Calculated properties

With DD-PBE0 on HSE06 geometries, we obtain for Li on In's site in bixbyite In2O3 (Ia-3) (charge -1, spin 1/2, on the In site with 6 O at a mean 2.19 Å, about C1 symmetry, nucleus: In with 6 O at 2.13 to 2.26 Å, 2.26 Å from the atom with the most spin) (remark: this charge is never the stable one) a NQCC of ¹¹⁵In of 178 MHz and a site spin magnetisation (Voronoi-cell integration) of -0.006 electrons.
With DD-PBE0 on HSE06 geometries, we obtain for interstitial O in InGaZnO4 (P2/m) (Ga and Zn ordered in rows, charge +1, spin 1/2, about Cs symmetry, nucleus: In with 6 O at 2.09 to 2.27 Å, 2.99 Å from the atom with the most spin, mean of 2 alike) (remark: the state is in doubt) a NQCC of ¹¹⁵In of 189 MHz and a site spin magnetisation (Voronoi-cell integration) of 0.004 electrons.